* aqueous [Zr(C4H4O6)(OH)(H2O)4]⁺, distorted pentagonal bipyramidal, singlet, ligand bound by 1 alcohol O and 1 carboxyl O, protonated at alcohol O and carboxyl O; ligand, in any protonation state: L-tartrate: ωB97M-V/SMD//B3LYP-D4 with no outer waters ε_HOMO -10.006 eV, energy of the lowest unoccupied molecular orbital (which may be diffuse) 0.469 eV, ΔG_solv (implicit solvent) -493.9 kJ mol⁻¹, electric dipole moment μ (centre-of-mass origin) 25.11 D
* [GeCl2(OH)2]2- in aqueous media, singlet, see-saw structure: ωB97M-V/SMD//B3LYP-D4 with no outer waters ε_HOMO -7.761 eV, energy of the lowest unoccupied molecular orbital (which may be diffuse) 1.117 eV, ΔG_solv (implicit solvent) -771.3 kJ mol⁻¹, electric dipole moment μ (centre-of-mass origin) 2.13 D
* [Ru(CH2N5)(OH)(H2O)4] species in an aqueous medium, octahedral, singlet, ligand bound by 1 ring N; ligand, in any protonation state: 5-aminotetrazolate: ωB97M-V/SMD//B3LYP-D4 with no outer waters ε_HOMO -7.224 eV, energy of the lowest unoccupied molecular orbital (which may be diffuse) 0.614 eV, ΔG_solv (implicit solvent) -179.7 kJ mol⁻¹, total dipole moment 10.36 D
* [Ta(C6H12NO3)(OH)2] species in an aqueous medium, distorted octahedral, singlet, ligand bound by 3 alcohol O and 1 amine N; ligand, in any protonation state: triethanolamine: ωB97M-V/SMD//B3LYP-D4 with no outer waters ε_HOMO -9.672 eV, energy of the lowest unoccupied molecular orbital (which may be diffuse) 0.837 eV, ΔG_solv (implicit solvent) -90.2 kJ mol⁻¹, total dipole moment 9.57 D
* [B(H2PO4)2(OH)(H2O)] species in an aqueous medium, tetrahedral, singlet, ligand bound by 2 phosphoryl O, protonated at phosphoryl O ×4; ligand, in any protonation state: phosphate: ωB97M-V/SMD//B3LYP-D4 with no outer waters ε_HOMO -11.376 eV, energy of the lowest unoccupied molecular orbital (which may be diffuse) 0.569 eV, ΔG_solv (implicit solvent) -123.5 kJ mol⁻¹, total dipole moment 10.01 D
* [Ce(C10H12N2O8)(H2O)2] species in an aqueous medium, distorted dodecahedral, singlet, ligand bound by 2 amine N and 4 carboxyl O; ligand, in any protonation state: ethylenediaminetetraacetate: ωB97M-V/SMD//B3LYP-D4 with no outer waters ε_HOMO -10.110 eV, energy of the lowest unoccupied molecular orbital (which may be diffuse) -1.743 eV, ΔG_solv (implicit solvent) -271.9 kJ mol⁻¹, total dipole moment 1.39 D
* [Y(C2HO4)(H2O)6]²⁺ in aqueous solution, square antiprismatic, singlet, ligand bound by 2 carboxyl O, protonated at carboxyl O; ligand, in any protonation state: oxalate: ωB97M-V/SMD//B3LYP-D4 with no outer waters ε_HOMO -10.652 eV, energy of the lowest unoccupied molecular orbital (which may be diffuse) 0.339 eV, ΔG_solv (implicit solvent) -974.2 kJ mol⁻¹, electric dipole moment μ (centre-of-mass origin) 19.97 D
* [Al(C2H4NO2)(H2O)4]²⁺ in aqueous solution, octahedral, singlet, ligand bound by 1 amine N and 1 carboxyl O; ligand, in any protonation state: glycinate: ωB97M-V/SMD//B3LYP-D4 with no outer waters ε_HOMO -10.554 eV, energy of the lowest unoccupied molecular orbital (which may be diffuse) 0.304 eV, ΔG_solv (implicit solvent) -1065.5 kJ mol⁻¹, electric dipole moment μ (centre-of-mass origin) 22.75 D
* [Hf(C2O4)2(OH)2(H2O)]2- in aqueous media, pentagonal bipyramidal, singlet, ligand bound by 4 carboxyl O; ligand, in any protonation state: oxalate: ωB97M-V/SMD//B3LYP-D4 with no outer waters ε_HOMO -9.791 eV, energy of the lowest unoccupied molecular orbital (which may be diffuse) 0.819 eV, ΔG_solv (implicit solvent) -781.5 kJ mol⁻¹, electric dipole moment μ (centre-of-mass origin) 15.09 D
* [Ag(C2H7NO)2]⁺ dissolved in water, distorted T-shaped, singlet, ligand bound by 1 alcohol OH and 2 amine N, protonated at alcohol O and coordinated alcohol O; ligand, in any protonation state: ethanolamine: ωB97M-V/SMD//B3LYP-D4 with no outer waters ε_HOMO -9.391 eV, energy of the lowest unoccupied molecular orbital (which may be diffuse) 0.866 eV, ΔG_solv (implicit solvent) -251.5 kJ mol⁻¹, electric dipole moment μ (centre-of-mass origin) 6.20 D
* [Sb(C6H4O7)(H2O)2]⁻ anion in water, roughly square pyramidal, singlet, ligand bound by 1 alcohol O and 2 carboxyl O; ligand, in any protonation state: citrate: ωB97M-V/SMD//B3LYP-D4 with no outer waters ε_HOMO -9.572 eV, energy of the lowest unoccupied molecular orbital (which may be diffuse) 0.734 eV, ΔG_solv (implicit solvent) -391.6 kJ mol⁻¹, electric dipole moment μ (centre-of-mass origin) 21.52 D
* [TaO(C6H5O3)(OH)3]⁻ anion in water, distorted octahedral, singlet, ligand bound by 1 carbonyl O and 1 phenolic O; ligand, in any protonation state: maltolate: ωB97M-V/SMD//B3LYP-D4 with no outer waters ε_HOMO -8.459 eV, energy of the lowest unoccupied molecular orbital (which may be diffuse) 0.525 eV, ΔG_solv (implicit solvent) -348.3 kJ mol⁻¹, electric dipole moment μ (centre-of-mass origin) 18.68 D
* [Fe(C2H7NO)2(H2O)2]²⁺ in aqueous solution, octahedral, quintet, ligand bound by 2 alcohol OH and 2 amine N, protonated at coordinated alcohol O ×2; ligand, in any protonation state: ethanolamine: ωB97M-V/SMD//B3LYP-D4 with no outer waters ε_HOMO -8.656 eV, energy of the lowest unoccupied molecular orbital (which may be diffuse) 0.543 eV, ΔG_solv (implicit solvent) -789.5 kJ mol⁻¹, electric dipole moment μ (centre-of-mass origin) 0.96 D
* [Fe(NH2OH)2(H2O)4]²⁺ in aqueous solution, octahedral, quintet, ligand bound by 1 O on N and 1 amine N, protonated at O on N and amine N; ligand, in any protonation state: hydroxylamine: ωB97M-V/SMD//B3LYP-D4 with no outer waters ε_HOMO -8.757 eV, energy of the lowest unoccupied molecular orbital (which may be diffuse) 0.397 eV, ΔG_solv (implicit solvent) -888.5 kJ mol⁻¹, electric dipole moment μ (centre-of-mass origin) 10.59 D
* [Co(C3H3O4)(H2O)5]²⁺ in aqueous solution, octahedral, singlet, ligand bound by 1 carboxyl O, protonated at carboxyl O; ligand, in any protonation state: malonate: ωB97M-V/SMD//B3LYP-D4 with no outer waters ε_HOMO -11.172 eV, energy of the lowest unoccupied molecular orbital (which may be diffuse) -1.109 eV, ΔG_solv (implicit solvent) -907.3 kJ mol⁻¹, electric dipole moment μ (centre-of-mass origin) 11.28 D
* [Zr(C9H6NO)(OH)3(H2O)] species in an aqueous medium, distorted octahedral, singlet, ligand bound by 1 phenolic O and 1 ring N; ligand, in any protonation state: 8-hydroxyquinolinate: ωB97M-V/SMD//B3LYP-D4 with no outer waters ε_HOMO -8.041 eV, energy of the lowest unoccupied molecular orbital (which may be diffuse) 0.036 eV, ΔG_solv (implicit solvent) -132.4 kJ mol⁻¹, total dipole moment 11.30 D
* aqueous [WF3(OH)(H2O)2], octahedral, triplet: ωB97M-V/SMD//B3LYP-D4 with no outer waters ε_HOMO -7.547 eV, energy of the lowest unoccupied molecular orbital (which may be diffuse) 0.645 eV, ΔG_solv (implicit solvent) -173.8 kJ mol⁻¹, total dipole moment 14.71 D
* [GeCl(OH)(H2O)2] species in an aqueous medium, singlet, see-saw structure: ωB97M-V/SMD//B3LYP-D4 with no outer waters ε_HOMO -9.023 eV, energy of the lowest unoccupied molecular orbital (which may be diffuse) 0.881 eV, ΔG_solv (implicit solvent) -95.3 kJ mol⁻¹, total dipole moment 7.85 D
* [Co(CH2N5)(CH3N5)(OH)(H2O)3]⁺ dissolved in water, octahedral, singlet, ligand bound by 2 ring N, protonated at ring N; ligand, in any protonation state: 5-aminotetrazolate: ωB97M-V/SMD//B3LYP-D4 with no outer waters ε_HOMO -8.908 eV, energy of the lowest unoccupied molecular orbital (which may be diffuse) -0.160 eV, ΔG_solv (implicit solvent) -347.6 kJ mol⁻¹, electric dipole moment μ (centre-of-mass origin) 13.20 D
* [ScCl(H2O)5]²⁺ in aqueous solution, octahedral, spin multiplicity 1: ωB97M-V/SMD//B3LYP-D4 with no outer waters ε_HOMO -10.854 eV, energy of the lowest unoccupied molecular orbital (which may be diffuse) 0.290 eV, ΔG_solv (implicit solvent) -980.6 kJ mol⁻¹, electric dipole moment μ (centre-of-mass origin) 17.03 D
* [Ru(SO4)2(H2O)4]2- in aqueous media, octahedral, singlet, ligand bound by 2 sulfuryl O; ligand, in any protonation state: sulfate: ωB97M-V/SMD//B3LYP-D4 with no outer waters ε_HOMO -7.600 eV, energy of the lowest unoccupied molecular orbital (which may be diffuse) 0.725 eV, ΔG_solv (implicit solvent) -827.8 kJ mol⁻¹, electric dipole moment μ (centre-of-mass origin) 14.91 D
* aqueous [Ce(C2H6O2)(H2O)6]³⁺, distorted square antiprismatic, doublet, ligand bound by 2 alcohol OH, protonated at coordinated alcohol O ×2; ligand, in any protonation state: ethylene glycol: ωB97M-V/SMD//B3LYP-D4 with no outer waters ε_HOMO -9.407 eV, energy of the lowest unoccupied molecular orbital (which may be diffuse) 0.210 eV, ΔG_solv (implicit solvent) -1784.2 kJ mol⁻¹, electric dipole moment μ (centre-of-mass origin) 5.34 D
* aqueous [Pt(C5H7O2)(OH)3(H2O)2], octahedral, singlet, ligand bound by 1 C; ligand, in any protonation state: acetylacetonate: ωB97M-V/SMD//B3LYP-D4 with no outer waters ε_HOMO -9.536 eV, energy of the lowest unoccupied molecular orbital (which may be diffuse) -0.232 eV, ΔG_solv (implicit solvent) -154.1 kJ mol⁻¹, total dipole moment 4.47 D
* [Rh(NO3)(H2O)5]²⁺ in aqueous solution, octahedral, singlet, ligand bound by 1 O; ligand, in any protonation state: nitrate: ωB97M-V/SMD//B3LYP-D4 with no outer waters ε_HOMO -11.250 eV, energy of the lowest unoccupied molecular orbital (which may be diffuse) -0.684 eV, ΔG_solv (implicit solvent) -1044.9 kJ mol⁻¹, electric dipole moment μ (centre-of-mass origin) 17.88 D
* [Ti(C4H3O5)(OH)3]2- in aqueous media, distorted octahedral, singlet, ligand bound by 1 alcohol O and 2 carboxyl O; ligand, in any protonation state: L-malate: ωB97M-V/SMD//B3LYP-D4 with no outer waters ε_HOMO -9.321 eV, energy of the lowest unoccupied molecular orbital (which may be diffuse) 0.876 eV, ΔG_solv (implicit solvent) -799.6 kJ mol⁻¹, electric dipole moment μ (centre-of-mass origin) 6.14 D
* [TaO(C2H4NO2)(OH)4]2- in aqueous media, distorted octahedral, singlet, ligand bound by 1 amine N; ligand, in any protonation state: glycinate: ωB97M-V/SMD//B3LYP-D4 with no outer waters ε_HOMO -9.672 eV, energy of the lowest unoccupied molecular orbital (which may be diffuse) 0.942 eV, ΔG_solv (implicit solvent) -853.7 kJ mol⁻¹, electric dipole moment μ (centre-of-mass origin) 13.90 D
* aqueous-phase [Cr(C3H4N2)2(H2O)4]3+, octahedral, quartet, ligand bound by 2 ring N, protonated at ring N ×2; ligand, in any protonation state: imidazole: ωB97M-V/SMD//B3LYP-D4 with no outer waters ε_HOMO -9.550 eV, energy of the lowest unoccupied molecular orbital (which may be diffuse) -0.168 eV, ΔG_solv (implicit solvent) -1649.2 kJ mol⁻¹, electric dipole moment μ (centre-of-mass origin) 9.07 D
* aqueous-phase [Ga(C3H4N2)3(H2O)3]3+, octahedral, singlet, ligand bound by 3 ring N, protonated at ring N ×3; ligand, in any protonation state: imidazole: ωB97M-V/SMD//B3LYP-D4 with no outer waters ε_HOMO -9.600 eV, energy of the lowest unoccupied molecular orbital (which may be diffuse) 0.389 eV, ΔG_solv (implicit solvent) -1513.8 kJ mol⁻¹, electric dipole moment μ (centre-of-mass origin) 11.06 D
* [Mo(C2H3O2)(OH)3(H2O)2] species in an aqueous medium, distorted octahedral, triplet, ligand bound by 1 carboxyl O; ligand, in any protonation state: acetate: ωB97M-V/SMD//B3LYP-D4 with no outer waters ε_HOMO -8.526 eV, energy of the lowest unoccupied molecular orbital (which may be diffuse) 0.521 eV, ΔG_solv (implicit solvent) -150.2 kJ mol⁻¹, total dipole moment 12.37 D
* [Ag(SO4)2]3− in water, linear, singlet, ligand bound by 2 sulfuryl O; ligand, in any protonation state: sulfate: ωB97M-V/SMD//B3LYP-D4 with no outer waters ε_HOMO -9.050 eV, energy of the lowest unoccupied molecular orbital (which may be diffuse) 0.764 eV, ΔG_solv (implicit solvent) -1606.2 kJ mol⁻¹, electric dipole moment μ (centre-of-mass origin) 9.45 D